Simulation summary

1. orthorhombic CaGe [Cmcm]: PBEsol electron-phonon coupling constant λ 0.290, electrons' mean free path at 300 K 8.376 nm
2. purple plague (gold dialuminide) [Fm-3m]: PBEsol electron-phonon coupling constant λ 0.326, electrons' mean free path at 300 K 18.79 nm